Computed values

Compound; Case; Method; Remark; Result
missing oxygen atom with 2 added hydrogen atoms near the interface of o-Hf0.5Zr0.5O2(100) on a-Al2O3; within non-crystalline Al2O3, 0.7 Å from interface no. 1; HSE06; "one site in one model; the passivant doesn't stay bonded at the defect"; "spin-only total magnetic moment of the supercell, charge state +3 1 Bohr magnetons; largest Hirshfeld-projected spin on any one atom, an Hf atom, charge state +3 0.34 Bohr magnetons"
an O vacancy with added N near the interface of amorphous Al2O3 on ZnO(11-20); 0.5 Å into the amorphous Al2O3 from interface 1; HSE06; one site in one model; "spin-only total magnetic moment of the supercell, charge state -1 0.00 Bohr magnetons; nearest-neighbor distance of the N atom, to Al, charge state -1 1.827 Å; IAO atomic charge of N for the defect in charge state -1 -1.28 e"
C_Si near the SiO2/4H-SiC polar-face interfaces (model 3); 3.8 Å deep in 4H-SiC from interface 2, SiO2 on the (000-1) C face, 4-fold C-coordinated site; HSE06; one site in one model; "spin-only total magnetic moment of the supercell, charge state 0 0.00 Bohr magnetons; d(C–C), shortest bond of the C atom, q = 0 1.653 Å; IAO atomic charge of C for the defect in charge state 0 0.09 e"
near-interfacial oxygen vacancy in the GeO2/Ge(001) system; within a-GeO2, 2.7 Å beyond interface 1, first shell of 2 Ge; HSE06; "one site in one model; its rebonding leaves an atom further out short of a bond"; "spin-only total magnetic moment of the supercell, charge state -2 0.00 Bohr magnetons; nearest Ge–Ge spacing across the vacancy for q = -2 4.98 Å"